Calculations on a C atom (in C2H6InO3; bonded to 3 H and In) of the adsorbed product of the step O-InMe2* + O3 → O-InMe(CH2-OOOH)* (earlier: InMe3 binds at O-H and loses Me as CH4) on α-cristobalite SiO2(101) with 4.9 single silanols per nm² (coverage 0.61 per nm²) with r2SCAN ΔSCF on r2SCAN+rVV10 geometries (remark: its lab check passed, but had no case like this; the product may have lower forms) yield a core-level C 1s binding energy (from the vacuum level of the adsorbate-free surface, calibrated to one measured line) of 289.42 eV.